We ran B3LYP-D4/C-PCM on the fourth intermediate in the aqueous cleavage of the Ge-O bond of GeF3-OSi(OH)3 (a cluster model of a silicate of Ge) by OH⁻ (3 further explicit waters, etchant at 1 mol/L, associative path; at this point: adduct) and found that its d(Ge–O) for the bond to the leaving group is 1.871 Å.

We ran DD-r2SCAN on the (As_{Ga}–Zn_{Ga}) defect complex in gallium(III) arsenide (GaAs) (most stable geometry for each charge state) and found that its defect relaxation volume for q = 0 is 6.4 Å3, its strain derivative of the formation energy in charge state 0 under tensile biaxial strain in the (001) plane is -34 meV/%, its lowest slope of formation energy vs. tensile strain among defect orientations, uniaxial stress along [110], charge 0 is -25 meV/% and its maximum ∂E_form/∂ε over orientations, uniaxial tension along [110] with lateral relaxation, charge state 0 is -8 meV/%.

We ran r2SCAN+rVV10 on the etch step *OH + *OH → *O + H2O(g) (H2O forming from OH and a neighbouring OH; once the site has reacted with 2 HCl) on adsorbate-free monoclinic ZrO2(001) (1.07 nm² surface cell) (remark: not checked against measurements; the initial surface may have a lower form; the product is barely a minimum; the surface is metastable, as it has a lower form) and found that its ΔE_rxn to the adsorbed (pre-desorption) products is 1.25 eV.

When V_O near the interface of amorphous SiO2 deposited on monolayer MoS2 (4.5 Å into the amorphous SiO2 from interface 1, total charge 0, reaction: Si-Si + H2O → Si-OH + H-Si) is calculated with r2SCAN+rVV10 + transition-state theory with a kT/h prefactor (remark: one path at one site in one model; may include a change elsewhere in the stack; the reactants have a lower arrangement; not checked against measurements), the log10 of the forward rate constant (s⁻¹) from the ZPE-corrected barrier at 125 °C is -11.2 and the log10 of the forward rate constant (s⁻¹) from the ZPE-corrected barrier at 400 °C is -1.1.

We ran HISS on the point defect Tc_{Ge} in tetragonal germanium oxide (total magnetization (μB): 1 for q = +2, 2 for q = +1) and found that its mass-weighted atomic displacement between the relaxed +2 and +1 charge states is 1.08 amu^½ Å and its maximum atomic displacement between charge states +2 and +1 is 0.08 Å.

When the point defect S_{i} in molybdenum disilicide (MoSi2) (#139) (minimum-energy S site, neighbors: 3 Si and 3 Mo, Si dislodged from host lattice sites, H2S precursor giving off H2) is calculated with DFT-r2SCAN (remark: not checked against measurements), the dissolution energy neglecting zero-point vibrations is 6.71 eV and the heat of solution with zero-point correction is 6.65 eV.

We ran PW6B95-D3(BJ)//ωB97X-D3(BJ) on the reactant complex of the gas-phase ligand exchange Al(CH3)2Cl + Si(CH3)3(N(CH3)2) → Al(N(CH3)2)(CH3)2 + SiCl(CH3)3 (singlet) (remark: not checked against measurements) and found that its H − H(separated reactants) at 298 K is -120.1 kJ/mol.

When Ta-site vanadium in ferroelectric lithium tantalate (#161) is calculated with r2SCAN with HSE06 band edges (remark: less sure for a partly filled d or f shell; the carriers may be the host's own; a charge may not be stable; the host's gap is unsure; this method missed its lab check), the trap level E_t − E_v (+3/+4) is 0.81 eV, the trap depth E_c − E_t (+3/+4) is 4.62 eV, the trap level E_t − E_v (+2/+3) is 1.09 eV, the trap depth E_c − E_t (+2/+3) is 4.34 eV, the trap level E_t − E_v (0/+2) is 1.14 eV and the trap depth E_c − E_t (0/+2) is 4.30 eV.